First-principles data

Calculations on a complex of a N substitutional and N at an interstitial site (N_Si–Nᵢ) in Si (minimum-energy configuration at every charge state) with hybrid DFT (HSE06) yield a change in formation energy at a hydrostatic volume change of -1.5% (charge 0) of -191 meV, a change in formation energy at a hydrostatic volume change of +1.5% (charge 0) of 183 meV, a change in formation energy at -2% biaxial strain in the (001) plane in the most favourable orientation (charge 0) of -496 meV, a change in formation energy at +2% biaxial strain in the (001) plane in the most favourable orientation (charge 0) of -8 meV, a change in formation energy at -1% strain under uniaxial stress along [110] in the most favourable orientation (charge 0) of -139 meV and a change in formation energy at +1% strain under uniaxial stress along [110] in the most favourable orientation (charge 0) of -31 meV.

With hybrid DFT (HSE06), we obtain for a native Al interstitial (Alᵢ) in alpha-Al₂O₃ [R3̄c, #167] (minimum-energy configuration at every charge state) (remark: not checked against measurements) a change in formation energy at a hydrostatic volume change of -1.5% (charge +1, Fermi level at the valence band top) of 523 meV, a change in formation energy at a hydrostatic volume change of +1.5% (charge +1, Fermi level at the valence band top) of -513 meV, a change in formation energy at -2% biaxial strain in the (001) plane (charge +1, Fermi level at the valence band top) of 969 meV, a change in formation energy at +2% biaxial strain in the (001) plane (charge +1, Fermi level at the valence band top) of -720 meV, a change in formation energy at -1% strain under uniaxial stress along [100] (charge +1, Fermi level at the valence band top) of 161 meV and a change in formation energy at +1% strain under uniaxial stress along [100] (charge +1, Fermi level at the valence band top) of -140 meV.

Calculations on a complex of a Ge substitutional on Si and H at an interstitial site (Ge_Si–Hᵢ) in beta-Si₃N₄ (minimum-energy configuration at every charge state) with hybrid DFT (HSE06) (remark: not checked against measurements) yield a change in formation energy at a hydrostatic volume change of -1.5% (charge -1, Fermi level at the valence band top) of 134 meV, a change in formation energy at a hydrostatic volume change of +1.5% (charge -1, Fermi level at the valence band top) of -147 meV, a change in formation energy at -2% biaxial strain in the (001) plane (charge -1, Fermi level at the valence band top) of 422 meV, a change in formation energy at +2% biaxial strain in the (001) plane (charge -1, Fermi level at the valence band top) of -522 meV, a change in formation energy at -1% strain under uniaxial stress along [100] in the most favourable orientation (charge -1, Fermi level at the valence band top) of -12 meV and a change in formation energy at +1% strain under uniaxial stress along [100] in the most favourable orientation (charge -1, Fermi level at the valence band top) of -150 meV.

With hybrid DFT (HSE06), we obtain for a Ta substitutional on Si (Ta_Si) in 4H-SiC (minimum-energy configuration at every charge state) (remark: not checked against measurements) a change in formation energy at a hydrostatic volume change of -1.5% (charge -1, Fermi level at the valence band top) of 202 meV, a change in formation energy at a hydrostatic volume change of +1.5% (charge -1, Fermi level at the valence band top) of -197 meV, a change in formation energy at +2% biaxial strain in the (001) plane (charge -1, Fermi level at the valence band top) of -762 meV and a change in formation energy at +1% strain under uniaxial stress along [100] in the most favourable orientation (charge -1, Fermi level at the valence band top) of -173 meV.

Calculations on N on O's site next to Si on Hf's site in monoclinic HfO2 [P21/c] (in its lowest form at each charge) with hybrid DFT (HSE06) (remark: not checked against measurements) yield a change in formation energy at a hydrostatic volume change of -1.5% (charge -1, Fermi level at the valence band top) of 64 meV, a change in formation energy at a hydrostatic volume change of +1.5% (charge -1, Fermi level at the valence band top) of -38 meV, a change in formation energy at -2% biaxial strain in the (001) plane (charge -1, Fermi level at the valence band top) of -204 meV, a change in formation energy at +2% biaxial strain in the (001) plane (charge -1, Fermi level at the valence band top) of 78 meV, a change in formation energy at -1% strain under uniaxial stress along [100] (charge -1, Fermi level at the valence band top) of 15 meV and a change in formation energy at +1% strain under uniaxial stress along [100] (charge -1, Fermi level at the valence band top) of -8 meV.

With hybrid DFT (HSE06), we obtain for Rh on Ga's site in InGaZnO4 [P2/m] (with its cations ordered, in its lowest form at each charge) (remark: not checked against measurements) a change in formation energy at a hydrostatic volume change of -1.5% (charge +2, Fermi level at the valence band top) of 136 meV, a change in formation energy at a hydrostatic volume change of +1.5% (charge +2, Fermi level at the valence band top) of -131 meV, a change in formation energy at -2% biaxial strain in the (001) plane (charge +2, Fermi level at the valence band top) of -52 meV, a change in formation energy at +2% biaxial strain in the (001) plane (charge +2, Fermi level at the valence band top) of 5 meV, a change in formation energy at -1% strain under uniaxial stress along [100] (charge +2, Fermi level at the valence band top) of 15 meV and a change in formation energy at +1% strain under uniaxial stress along [100] (charge +2, Fermi level at the valence band top) of -19 meV.

Calculations on a complex of a C substitutional on N and a Ti substitutional on Al (C_N–Ti_Al) in AlN (minimum-energy configuration at every charge state) with hybrid DFT (HSE06) (remark: not checked against measurements) yield a change in formation energy at a hydrostatic volume change of -1.5% (charge 0) of 116 meV, a change in formation energy at a hydrostatic volume change of +1.5% (charge 0) of -112 meV, a change in formation energy at -2% biaxial strain in the (001) plane (charge 0) of 360 meV, a change in formation energy at +2% biaxial strain in the (001) plane (charge 0) of -351 meV, a change in formation energy at -1% strain under uniaxial stress along [100] in the most favourable orientation (charge 0) of 62 meV and a change in formation energy at +1% strain under uniaxial stress along [100] in the most favourable orientation (charge 0) of -64 meV.